DFT results

the cesium barium lead antimonide Cs2BaPbSb2 (No. 26) was studied in r2SCAN with spin–orbit coupling, where its valence spin splitting equals 180 meV and its conduction spin splitting equals 92 meV.

the calcium copper oxide CaCu2O2 (No. 141) was studied in r2SCAN with spin–orbit coupling, where its valence spin splitting equals 0.00 meV, its valence spin splitting coefficient α equals 0.00 eV Å, its conduction spin splitting equals 0.00 meV and its conduction spin splitting coefficient α equals 0.00 eV Å.

Br1 I5 Rb2 Th1 (No. 107) was studied in r2SCAN with spin–orbit coupling, where its valence spin splitting equals 0.00 meV, its valence spin splitting coefficient α equals 0.12 eV Å and its conduction spin splitting equals 0.00 meV.

the cesium potassium lead chloride CsK2PbCl5 (No. 71) was studied in r2SCAN with spin–orbit coupling, where its valence spin splitting equals 0.00 meV, its valence spin splitting coefficient α equals 0.00 eV Å, its conduction spin splitting equals 0.00 meV and its conduction spin splitting coefficient α equals 0.00 eV Å.

Within r2SCAN with spin–orbit coupling, C14H13NO5 (No. 2) is found to have a valence spin splitting of 0.00 meV, a valence spin splitting coefficient α of 0.00 eV Å, a conduction spin splitting of 0.00 meV and a conduction spin splitting coefficient α of 0.00 eV Å.

Cs4CaBr6 (R-3c) was studied in r2SCAN with spin–orbit coupling, where its valence spin splitting equals 0.00 meV, its valence spin splitting coefficient α equals 0.00 eV Å, its conduction spin splitting equals 0.00 meV and its conduction spin splitting coefficient α equals 0.00 eV Å.

Within r2SCAN with spin–orbit coupling, Nb2Ir2GeSi (Pm) is found to have a valence spin splitting of 0.00 meV, a conduction spin splitting of 0.00 meV and a conduction spin splitting coefficient α of 0.06 eV Å.

the francium protactinium oxide Fr5PaO5 (No. 12) was studied in r2SCAN with spin–orbit coupling, where its valence spin splitting equals 0.00 meV, its valence spin splitting coefficient α equals 0.00 eV Å, its conduction spin splitting equals 0.00 meV and its conduction spin splitting coefficient α equals 0.00 eV Å.